With r2SCAN+rVV10//rev-vdW-DF2, we obtain for NbSi2(s) formation via Nb(CH3)3Cl2(g) + 9/4 SiH3CH3(g) → NbSi2(s) + 1/4 SiCl2(g) + 21/4 CH4(g) + 3/2 HCl(g) (remark: this method missed its lab check, putting depositions too far uphill) a ΔE_rxn (electronic) of -3.74 eV, a Gibbs reaction energy at 200 °C, all gases at 1 bar each of -5.21 eV, a Gibbs reaction energy at 300 °C, all gases at 1 bar each of -5.56 eV and a Gibbs reaction energy at 400 °C, all gases at 1 bar each of -5.91 eV.
Calculations on a phosphorus atom occupying a silicon lattice site (P_Si) in zircon-type ZrSiO4 (charge 0, spin 1/2, about Cs symmetry, nucleus: O with 1 P at 1.52 Å and 2 Zr at 2.28 to 2.31 Å, 2.28 Å from the atom with the most spin) with DD-PBE0 on HSE06 geometries (remark: this charge is never the stable one) yield a ¹⁷O hyperfine coupling (Axx + Ayy + Azz)/3 of 6.71 MHz, a ¹⁷O dipolar hyperfine coupling T (A∥ = a_iso + 2T) of -0.80 MHz, an e²qQ/h for ¹⁷O of -5.32 MHz and a Voronoi spin population of the atom of 0.038 electrons.